Computed values

Calculations on the Ag2CdSiSeTe3 (0 1 0) surface (Cm) (film 13.1 angstroms in thickness) with HSE yield a γ_surf of 0.32 J m⁻².